Calculated properties

## 4H-carborundum, Si vacancy, 4H polytype, charge -1, spin 3/2, on the hexagonal site of Si, about C3v symmetry, nucleus: C with 4 Si at 1.88 to 1.91 Å, 2.96 Å from the atom with the most spin, mean of 6 alike
HSE06 results
¹³C hyperfine A-tensor eigenvalue closest to zero: 2.87 MHz
principal ¹³C hyperfine coupling constant of intermediate magnitude: 2.94 MHz
¹³C hyperfine principal value Azz (largest in magnitude): 6.99 MHz
core-polarization contribution to the ¹³C isotropic hyperfine coupling constant: -1.34 MHz